Calculated properties

Task: estimate the HISS result for Y6Rh5Cu(010) (space group Cmmm, orthorhombic) (film 21.5 angstroms in thickness).
Answer: E_vac − E_F 3.44 eV

Task: estimate the N12 result for the (110) surface of LiZrRhSn (space group F-43m) (6.8 Å film).
Answer: E_vac − E_F 2.92 eV

Q: What does GGA-PBEsol give for Ti3Rh(001) (space group Cmcm, orthorhombic) (film 8.8 angstroms in thickness)?
A: The E_vac − E_F is 4.31 eV.

Q: What does r2SCAN+D3(BJ) give for Ti2Mo3Si3(100) (space group Ibam, orthorhombic) (film 9.6 angstroms in thickness)?
A: The E_vac − E_F is 3.94 eV.

Q: What does GGA-PBEsol give for Sn4Bi2P(10-11) (space group R-3m, rhombohedral) (film 11.0 angstroms in thickness)?
A: The E_vac − E_F is 4.15 eV.

Q: What does WC give for TiIrZnGa(110) (space group F-43m, cubic) (film 8.6 angstroms in thickness)?
A: The E_vac − E_F is 4.49 eV.

Q: What does BEEF-vdW give for SrRu2SiP(100) (space group I4mm, tetragonal) (film 8.2 angstroms in thickness)?
A: The E_vac − E_F is 4.10 eV.

Task: estimate the HISS+SOC result for Zr2ZnN(11-20) (space group R-3m, rhombohedral) (film 9.8 angstroms in thickness).
Answer: E_vac − E_F 3.22 eV

Task: estimate the AM05 result for CuGaAl(101) (space group P4/nmm, tetragonal) (film 9.9 angstroms in thickness).
Answer: E_vac − E_F 3.99 eV

Task: estimate the r²SCAN result for Pt3Au2Cu4(100) (space group C2/m, monoclinic) (film 4.0 angstroms in thickness).
Answer: E_vac − E_F 4.82 eV

Task: estimate the HSEsol result for ZrTi4(101) (space group I4/m, tetragonal) (film 10.5 angstroms in thickness).
Answer: E_vac − E_F 3.60 eV

Q: What does v2-sregTM give for BaPd2Au(11-20) (space group R-3m, rhombohedral) (film 11.6 angstroms in thickness)?
A: The E_vac − E_F is 3.64 eV.

Task: estimate the HSE06 result for TiRuPtAl(110) (space group P4mm, tetragonal) (film 6.6 angstroms in thickness).
Answer: E_vac − E_F 4.80 eV

Q: What does GGA-PBEsol give for CoNbGe2(100) (space group P4/nmm, tetragonal) (film 3.7 angstroms in thickness)?
A: The E_vac − E_F is 4.38 eV.

Task: estimate the HISS result for Sc5Ru4Ga(101) (space group P4/mmm, tetragonal) (film 9.4 angstroms in thickness).
Answer: E_vac − E_F 3.60 eV

Task: estimate the GGA-PBEsol result for a thin film exposing the (110) face of Zr2MoCu (ca. 7 Å thick, outermost copper exchanged for gold).
Answer: E_vac − E_F 4.35 eV